DFT results

Calculations on the (1 1 0) surface plane of B2 LiAu (slab: large) with r²SCAN yield an adsorption energy of H by r2SCAN of -0.06 eV, an adsorption energy of S by r2SCAN of -1.24 eV and an adsorption energy of H less that of S by r2SCAN of 1.17 eV.
Calculations on the (1 0 1) surface plane of Ta3Mn3N (I41md, tetragonal) with r²SCAN yield an adsorption energy of H by r2SCAN of -1.07 eV.
With r²SCAN, we obtain for Sc3Hf2N5 (C2/m, monoclinic) an adsorption energy of H by r2SCAN of -0.31 eV.
Calculations on the (1 1 0) surface plane of Heusler Ni2MnSn (Fm-3m, cubic) (slab: large) with r²SCAN yield an adsorption energy of H by r2SCAN of -0.67 eV, an adsorption energy of CH3 by r2SCAN of 0.68 eV and an adsorption energy of H less that of CH3 by r2SCAN of -1.35 eV.
Calculations on the (0 0 1) surface plane of CoNi5Sn2 (Amm2, orthorhombic) (slab: large) with r²SCAN yield an adsorption energy of H by r2SCAN of -0.60 eV, an adsorption energy of S by r2SCAN of -1.84 eV and an adsorption energy of H less that of S by r2SCAN of 1.23 eV.
Calculations on the (10-14) surface plane of ScWC2 (R-3m, rhombohedral) (slab: large) with r²SCAN yield an adsorption energy of H by r2SCAN of -0.52 eV.
Calculations on the (0 0 1) surface plane of HfPbBi (Fddd, orthorhombic) (slab: large) with r²SCAN yield an adsorption energy of H by r2SCAN of -0.71 eV, an adsorption energy of N by r2SCAN of -1.58 eV and an adsorption energy of H less that of N by r2SCAN of 0.87 eV.
With r²SCAN, we obtain for the (1 1 0) surface plane of Cu3Fe3Ga2Se8 (P-4, tetragonal) (slab: large) an adsorption energy of H by r2SCAN of 0.32 eV, an adsorption energy of CO by r2SCAN of -0.83 eV and an adsorption energy of H less that of CO by r2SCAN of 1.15 eV.
Calculations on the (1 1 0) surface plane of Ni4O3 (P2/m, monoclinic) (slab: large) with r²SCAN yield an adsorption energy of H by r2SCAN of -0.36 eV, an adsorption energy of S by r2SCAN of -1.85 eV and an adsorption energy of H less that of S by r2SCAN of 1.49 eV.
Calculations on the (0 0 1) surface plane of Fe6CoZn (P4/mmm, tetragonal) (slab: large) with r²SCAN yield an adsorption energy of H by r2SCAN of -0.30 eV, an adsorption energy of N by r2SCAN of -1.35 eV and an adsorption energy of H less that of N by r2SCAN of 1.05 eV.
Calculations on the (1 1 1) surface plane of Rh3In3Bi4 (Im-3m, cubic) (slab: large) with r²SCAN yield an adsorption energy of H by r2SCAN of -0.18 eV, an adsorption energy of CO by r2SCAN of -1.92 eV and an adsorption energy of H less that of CO by r2SCAN of 1.74 eV.
Calculations on the (1 0 2) surface plane of Cu4NiIn3Te8 (P-4, tetragonal) (slab: large) with r²SCAN yield an adsorption energy of H by r2SCAN of 0.26 eV.
Calculations on the (1 1 0) surface plane of A-site-ordered perovskite GdCu3Mn4O12 (slab: large) with r²SCAN yield an adsorption energy of H by r2SCAN of -1.81 eV, an adsorption energy of Cl by r2SCAN of -0.74 eV and an adsorption energy of H less that of Cl by r2SCAN of -1.07 eV.
Calculations on the (010) surface of Sr3Ni6As2P4 (Immm) (slab: large) with r²SCAN yield an adsorption energy of H by r2SCAN of -0.38 eV.
With r²SCAN, we obtain for the (1 1 1) surface plane of Hf2TiMoC4 (P2/m, monoclinic) (slab: large) an adsorption energy of H by r2SCAN of -0.17 eV, an adsorption energy of S by r2SCAN of -1.23 eV and an adsorption energy of H less that of S by r2SCAN of 1.06 eV.
With r²SCAN, we obtain for the (0 0 1) surface plane of Ta4Si5As3 (P4mm, tetragonal) (slab: large) an adsorption energy of H by r2SCAN of -0.49 eV, an adsorption energy of S by r2SCAN of -1.37 eV and an adsorption energy of H less that of S by r2SCAN of 0.88 eV.
Calculations on the (1 1 1) surface plane of Li3YAu12 (Im-3m, cubic) (slab: large) with r²SCAN yield an adsorption energy of H by r2SCAN of 0.02 eV, an adsorption energy of S by r2SCAN of -1.16 eV and an adsorption energy of H less that of S by r2SCAN of 1.18 eV.
Calculations on the (1 1 1) surface plane of TiBi2 (Fddd, orthorhombic) (slab: large) with r²SCAN yield an adsorption energy of H by r2SCAN of -0.31 eV, an adsorption energy of N by r2SCAN of -0.50 eV and an adsorption energy of H less that of N by r2SCAN of 0.19 eV.
With r²SCAN, we obtain for the (100) surface of Hf3NbO (Pm-3m) an adsorption energy of H by r2SCAN of -0.84 eV.
Calculations on the (0 0 1) surface plane of Tl2InCr2HfSe8 (C2/m, monoclinic) (slab: large) with r²SCAN yield an adsorption energy of H by r2SCAN of -0.26 eV, an adsorption energy of OH by r2SCAN of 0.76 eV and an adsorption energy of H less that of OH by r2SCAN of -1.02 eV.
Calculations on the (0001) surface of Pt3Au (R3m) (slab: large) with r²SCAN yield an adsorption energy of H by r2SCAN of -0.48 eV, an adsorption energy of S by r2SCAN of -0.74 eV and an adsorption energy of H less that of S by r2SCAN of 0.26 eV.
Calculations on Hf2GeSi3 (Amm2, orthorhombic) (slab: large) with r²SCAN yield an adsorption energy of H by r2SCAN of -0.56 eV.
With r²SCAN, we obtain for the (1 0 0) surface plane of K2InCr2HfSe8 (C2, monoclinic) an adsorption energy of H by r2SCAN of 0.10 eV, an adsorption energy of OH by r2SCAN of 0.68 eV and an adsorption energy of H less that of OH by r2SCAN of -0.58 eV.
Calculations on the (0 0 1) surface plane of Ta7Si5As6Se (P-4m2, tetragonal) (slab: large) with r²SCAN yield an adsorption energy of H by r2SCAN of -0.09 eV, an adsorption energy of CO by r2SCAN of -0.70 eV and an adsorption energy of H less that of CO by r2SCAN of 0.61 eV.